crystal  space group  lab value  method  result
orthorhombic tin selenide (SnSe)  Cmcm  SnSe (orthorhombic, distorted NaCl, Pnma): hole mass 0.15 m_e  r2SCAN+rVV10  electron effective mass m* (in-plane) 0.48 m₀; electron effective mass mn* (density of states) 0.73 m₀; effective density of states for electrons at room temperature 1.6e+19 per cm³; ΔE to next CB 1.94 eV; valence-band hole effective mass 0.61 m₀; intralayer hole effective mass 1.2 m₀
monoclinic GaSe2  Pm  -  r2SCAN+rVV10  electron effective mass m* (in-plane) 0.24 m₀; electron effective mass mn* (density of states) 0.48 m₀; effective density of states for electrons at room temperature 8.2e+18 per cm³; ΔE to next CB 0.63 eV; valence-band hole effective mass 0.64 m₀; intralayer hole effective mass 0.47 m₀
monoclinic SbP5  Cm  -  r2SCAN+rVV10  electron effective mass m* (in-plane) 0.66 m₀; electron effective mass mn* (density of states) 0.75 m₀; effective density of states for electrons at room temperature 1.6e+19 per cm³; ΔE to next CB 0.55 eV; valence-band hole effective mass 1.2 m₀; intralayer hole effective mass 1.4 m₀
SnO  Pca21  -  r2SCAN+rVV10  electron effective mass m* (in-plane) 0.50 m₀; electron effective mass mn* (density of states) 1.4 m₀; effective density of states for electrons at room temperature 4.2e+19 per cm³; ΔE to next CB 0.00 eV; valence-band hole effective mass 0.95 m₀; intralayer hole effective mass 1.3 m₀
monoclinic C8H7O2RbTe  P2_1/c  -  r2SCAN+rVV10  electron effective mass m* (in-plane) 5.3 m₀; electron effective mass mn* (density of states) 7.9 m₀; effective density of states for electrons at room temperature 5.6e+20 per cm³; ΔE to next CB 0.00 eV; valence-band hole effective mass 2.5 m₀; intralayer hole effective mass 4.5 m₀
orthorhombic Cu2P8Se3I2  Pbcm  -  r2SCAN+rVV10  electron effective mass m* (in-plane) 0.98 m₀; electron effective mass mn* (density of states) 0.89 m₀; effective density of states for electrons at room temperature 2.1e+19 per cm³; ΔE to next CB 0.02 eV; valence-band hole effective mass 6.5 m₀; intralayer hole effective mass 5.0 m₀
orthorhombic Sc2S2IBr  Pmm2  -  r2SCAN+rVV10  electron effective mass m* (in-plane) 1.7 m₀; electron effective mass mn* (density of states) 4.4 m₀; effective density of states for electrons at room temperature 2.3e+20 per cm³; ΔE to next CB 0.00 eV; valence-band hole effective mass 0.55 m₀; intralayer hole effective mass 0.39 m₀
SnClF3  R-3  -  r2SCAN+rVV10  electron effective mass m* (in-plane) 0.76 m₀; electron effective mass mn* (density of states) 0.74 m₀; effective density of states for electrons at room temperature 1.6e+19 per cm³; ΔE to next CB 1.92 eV; valence-band hole effective mass 13 m₀; density-of-states mass md* for holes 20 m₀
orthorhombic C12H12HoNaO12  C222_1  -  r2SCAN+rVV10  electron effective mass m* (in-plane) 2.4 m₀; electron effective mass mn* (density of states) 3.1 m₀; effective density of states for electrons at room temperature 1.4e+20 per cm³; ΔE to next CB 0.51 eV; valence-band hole effective mass 3.0 m₀; intralayer hole effective mass 2.0 m₀
monoclinic C4H4CuN2O4Re  P2_1/c  -  r2SCAN+rVV10  electron effective mass m* (in-plane) 2.0 m₀; electron effective mass mn* (density of states) 2.2 m₀; effective density of states for electrons at room temperature 8.4e+19 per cm³; ΔE to next CB 0.00 eV; valence-band hole effective mass 6.2 m₀; intralayer hole effective mass 4.3 m₀
monoclinic Tl3GeF7  Cm  -  r2SCAN+rVV10  electron effective mass m* (in-plane) 0.67 m₀; electron effective mass mn* (density of states) 1.5 m₀; effective density of states for electrons at room temperature 4.4e+19 per cm³; ΔE to next CB 1.05 eV; valence-band hole effective mass 1.6 m₀; intralayer hole effective mass 2.2 m₀
monoclinic bismuth diselenide (BiSe2)  C2/m  -  r2SCAN+rVV10  electron effective mass m* (in-plane) 0.31 m₀; electron effective mass mn* (density of states) 0.35 m₀; effective density of states for electrons at room temperature 5.3e+18 per cm³; ΔE to next CB 1.45 eV; valence-band hole effective mass 0.41 m₀; intralayer hole effective mass 0.30 m₀